Computed values

[r2SCAN+rVV10] HfO2(001) (monoclinic, hydroxylated, bridging OH at 7.6 nm⁻²), N atom (in C12H29N3Ta; bonded to 2 C and Ta, and to Hf of the surface) of the adsorbed product of the step O-H* + Ta(NtBu)(NEt2)3 → O-Ta(NtBu)(NEt2)2* + HNEt2, coverage 0.95 per nm² (remark: the product may have lower forms): shortest N-C bond distance = 1.48 Å, max. N-C bond distance = 1.50 Å, bond distance R(N–Ta) = 2.14 Å, bond length between adsorbate N and surface Hf = 2.55 Å, vertical distance above the highest heavy atom of the adsorbate-free surface = 1.5 Å
[r2SCAN+rVV10] bare Ru(0001), N atom (bonded to 2 C and Zr, and to Ru of the surface; one of 3 alike) of intact adsorbed Zr(NEtMe)4, coverage 0.63 per nm²: shortest N-C bond distance = 1.46 Å, max. N-C bond distance = 1.47 Å, bond distance R(N–Zr) = 2.20 Å, bond length between adsorbate N and surface Ru = 2.22 Å, vertical distance above the highest heavy atom of the adsorbate-free surface = 2.3 Å
[r2SCAN+rVV10] Cl-terminated Si0.5Ge0.5(100)-(2×1) (one Cl per dimer atom), N atom (bonded to 2 C, and to Ge of the surface) of intact adsorbed pyridine, coverage 0.82 per nm² (remark: one random arrangement of the alloy; a bond of the surface opens): shortest N-C bond distance = 1.34 Å, max. N-C bond distance = 1.35 Å, bond length between adsorbate N and surface Ge = 2.00 Å, vertical distance above the highest heavy atom of the adsorbate-free surface = -0.2 Å
[r2SCAN+rVV10] (101)-oriented α-cristobalite SiO2 with a single-silanol surface concentration of 4.9 × 10¹⁴ cm⁻², N atom (in C9H17N2O3Zr; bonded to 2 C and Zr; one of 2 alike) of the adsorbed product of the step O-Zr(C5H5)(NMe2)2* + O3 → O-Zr(NMe2)2(C5H5O3)* (earlier: ZrCp(NMe2)3 binds at O-H and loses NMe2 as HNMe2), coverage 0.61 per nm² (remark: the product may have lower forms): shortest N-C bond distance = 1.44 Å, max. N-C bond distance = 1.46 Å, bond distance R(N–Zr) = 2.03 Å, vertical distance above the highest heavy atom of the adsorbate-free surface = 2.1 Å
[r2SCAN+rVV10] hydroxyl-terminated bixbyite Y2O3(111) with 3.1 bridging OH groups per square nanometer, N atom (in C6H18N3Ti; bonded to 2 C and Ti) of the adsorbed product of the step O-H* + Ti(NMe2)4 → O-Ti(NMe2)3* + HNMe2, coverage 0.52 per nm² (remark: the product may have lower forms): shortest N-C bond distance = 1.44 Å, max. N-C bond distance = 1.45 Å, bond distance R(N–Ti) = 1.90 Å, vertical distance above the highest heavy atom of the adsorbate-free surface = 3.4 Å
[r2SCAN+rVV10] clean α-Al2O3(0001), N atom (bonded to 2 C and Ta; one of 3 alike) of intact adsorbed Ta(NMe2)5, coverage 0.73 per nm² (remark: partly dissociated, with a bond stretched by over 18%; at best metastable, as a reacted form is lower): shortest N-C bond distance = 1.44 Å, max. N-C bond distance = 1.45 Å, bond distance R(N–Ta) = 1.95 Å, vertical distance above the highest heavy atom of the adsorbate-free surface = 3.7 Å
[r2SCAN+rVV10] ZrO2(001) (monoclinic, hydroxylated, bridging OH at 7.5 nm⁻²), N atom (in C12H29N3Ta; bonded to 2 C and Ta, and to Zr of the surface) of the adsorbed product of the step O-H* + Ta(NtBu)(NEt2)3 → O-Ta(NtBu)(NEt2)2* + HNEt2, coverage 0.93 per nm² (remark: the product may have lower forms): shortest N-C bond distance = 1.47 Å, max. N-C bond distance = 1.49 Å, bond distance R(N–Ta) = 2.13 Å, bond length between adsorbate N and surface Zr = 2.63 Å, vertical distance above the highest heavy atom of the adsorbate-free surface = 1.5 Å